[SOGGA] Rh2NiGe [No. 225], (110) face, 4.2 Å thick: work function = 4.86 eV
[BLYP] Y3IrNi2Al3 [No. 189], (10-10) face, 12.1 Å thick: density of states within about 0.2 eV of the Fermi level = 0.841 states/eV per atom
[optB88-vdW] Ta6Mo5Co [No. 71]: density of states within about 0.4 eV of the Fermi level = 0.652 states/eV per atom
[HSE06] YScSi [No. 139]: theoretical band gap = 0.00 eV
[LDA] AgSn [No. 87] (remark: doubtful: it includes the strain energy of another functional's geometry): energy of formation = 0.07 eV/atom
[PBEsol] CuGa2Te4 [No. 121], (101) face, 10.3 Å thick: surface energy = 0.45 J/m2
[r2SCAN+D3(BJ)-ATM] ScIn6GaN8 [No. 12], neutral Sc_{In} defect (site 3 of 3), 32 atoms per supercell, pure elements as reference (remark: doubtful: it includes the strain energy of another functional's geometry): defect formation energy = -4.35 eV
[r2SCAN+SOC] NbRu2RhAl2 [No. 99], (110) face, 8.6 Å thick: work function = 4.61 eV
[HSEsol] MnIr2Al3 [No. 123], Pb_{Al} defect (8-fold site), sublattice concentration 1/12: density of states within about 0.4 eV of the Fermi level = 0.237 states/eV per atom, spin polarisation near the Fermi level = -38.67 %, net spin moment of the cell = 12.27 μB, largest spin moment on one atom = 3.559 μB
[PET-OMat-S (machine-learned potential)] NiAgCu2 [No. 139], neutral H_{i} defect, 32 atoms per supercell, pure elements as reference: defect formation energy = 0.21 eV
[HSE06] Rh2Pt3 [I4/mmm], (101) surface, 8.1 Å film: work function = 5.00 eV
[HSE06+D3(BJ)] Nb3Se2 [No. 139], two-dimensional (2D) nanosheet, 2 layers thick: density of states within about 0.2 eV of the Fermi level = 0.294 states/eV per atom
[r2SCAN] Au4In3Sn3Sb2 [No. 8]: density of states within about 0.4 eV of the Fermi level = 0.389 states/eV per atom
[PBEsol] Li2O [No. 136], (110) face, 12.1 Å thick: ionization energy = 3.14 eV
[HSE06] La2PdNi3Ga4 [P-4m2]: density of states within about 0.4 eV of the Fermi level = 0.589 states/eV per atom
[PBEsol] L12 AuCu3 [Pm-3m], Nb substituting for Cu, 1 in 24: density of states within about 0.4 eV of the Fermi level = 0.400 states/eV per atom